First-principles data

* SrZrPI [R3m], sodium-for-strontium substitution (Na(Sr)), substituted fraction x = 1/7: DFT-HSE06 (remark: doubtful: the average over energy may be far from the value at the Fermi level itself, and can even change the other way) electronic density of states near the Fermi level (within about 0.4 eV) 0.309 states/eV per atom
* Sb4Se3 [C2/m], chlorine-for-selenium substitution (Cl(Se)) (site 3 of 3), substituted fraction x = 1/18: HSE06+D3(BJ) electronic density of states near the Fermi level (within about 0.4 eV) 0.171 states/eV per atom
* MgNi2In4 [R-3m]: GAM electronic density of states near the Fermi level (within about 0.4 eV) 0.541 states/eV per atom
* tetra-auricupride (AuCu), molybdenum-for-gold substitution (Mo(Au)), substituted fraction x = 1/16: DFT-HSE06 electronic density of states near the Fermi level (within about 0.4 eV) 0.266 states/eV per atom
* TaNb2W4Mo [Pmmm]: DFT-PBEsol electronic density of states near the Fermi level (within about 0.4 eV) 0.520 states/eV per atom
* CaCuPtGe2 [I-4m2]: r2SCAN+D3(BJ)-ATM electronic density of states near the Fermi level (within about 0.4 eV) 0.418 states/eV per atom
* Mg2YSnN [P4/mmm], neutral yttrium vacancy (V(Y)), 30-atom host supercell: r2SCAN+SOC electronic density of states near the Fermi level (within about 0.4 eV) 0.280 states/eV per atom
* MnTe2 [P-3m1], vanadium-for-manganese substitution, substituted fraction x = 1/9: r2SCAN+rVV10 electronic density of states near the Fermi level (within about 0.4 eV) 0.423 states/eV per atom, spin polarisation of the electronic states near the Fermi level 59.95 %, net spin magnetisation per cell 26.63 μ_B, maximum local spin moment 3.695 μ_B